First-principles data

rev-vdW-DF2 predicts that the reaction SiClOH* → OH* + SiCl* on Ru/Si-terminated CsCl-type RuSi(110) (remark: not checked against measurements) has a surface reaction energy ΔE, each adsorbate in its own cell of 0.79 eV.
r²SCAN gives an O atom (bonded to 3 In and 1 Zn; 3.68 Å from the defect) at an O vacancy (charge +2; the missing O was bonded to 2 In and 2 Zn; nearest metals Zn at 2.2 Å, In at 2.4 Å, In at 2.5 Å, Zn at 2.7 Å and Ga at 3.4 Å) in amorphous In-Ga-Zn oxide (In:Ga:Zn = 3:1:1) (remark: such values missed their lab check; a learned potential made the glass) a C_Q(¹⁷O) of -3.10 MHz and an asymmetry parameter of the nuclear quadrupole interaction of 0.65.
PBEsol on r²SCAN+rVV10 geometries gives a free-standing (110) film of 8 cation layers cut from monoclinic (P21/c) HfO2 (with 2 × (O replaced by 2 F) on each face per 38 Å² cell) (remark: not checked against measurements) an E_surf (mean of both faces, relative to the crystal and free HF and H2O at 0 K) of -0.27 J/m², an excess energy over the bulk monoclinic (P21/c) polymorph and free HF and H₂O molecules at 0 K of -79.7 meV per cation, a reaction energy ΔE_r of the pristine film with HF, releasing H₂O, per O replaced by 2 F (negative if favourable) of -2.127 eV and a magnitude of the vacuum-level step across the film of 0.00 eV.
rev-vdW-DF2 predicts that interstitial nitrogen just below the rhodium (110) surface (1.6 N/nm², most stable site at a depth of 2.15–4.3 Å) has a maximum host-atom displacement of 0.15 Å and a deformation energy E_def of the host lattice of 0.70 eV.
r²SCAN-D4//PBE0-D3(BJ) predicts that the gas-phase reaction Al(C2H5)2(CH3) → Al(C2H5)(CH3) + C2H5 (remark: not checked against measurements) has a molar reaction enthalpy at 298 K of 290.7 kJ mol⁻¹.
scalar-relativistic r²SCAN gives a pair of neutral Mg and Sn atoms in vacuum (lowest-energy electronic state found) a highest occupied one-electron energy level at an internuclear separation of 0.5 Å of -5.58 eV, a highest occupied one-electron energy level at an internuclear separation of 0.6 Å of -5.48 eV, a highest occupied one-electron energy level at an internuclear separation of 0.7 Å of -5.84 eV, a highest occupied one-electron energy level at an internuclear separation of 0.8 Å of -6.19 eV, a highest occupied one-electron energy level at an internuclear separation of 0.9 Å of -5.73 eV and a highest occupied one-electron energy level at an internuclear separation of 1 Å of -5.24 eV.
harmonic transition-state theory on r²SCAN+rVV10//rev-vdW-DF2 gives the reaction BN* → B* + N* on Si-terminated CoSi2(111) (remark: the same calculation in rev-vdW-DF2 missed its lab check on barriers; the surface itself rearranges; the saddle has no imaginary mode on a rigid slab) a log10 of the reverse rate constant in s⁻¹ at 300 °C, per site at unit coverages of 6.5.
HSE06 ΔSCF on r²SCAN+rVV10 geometries predicts that a C atom (bonded to H and 2 C; one of 5 alike) of intact adsorbed aniline on Al₂O₃ (amorphous, 7.2 surface F per nm²) (0.90 nm⁻² coverage) (remark: not checked against measurements; one small patch, and a learned potential made the glass; the surface is metastable, as it has a lower form; a bond of the surface opens) has a core-level C 1s binding-energy shift (relative to C bonded to H and 2 C in gaseous aniline, 1.39 and 1.39 Å from its heavy neighbours) of 0.82 eV.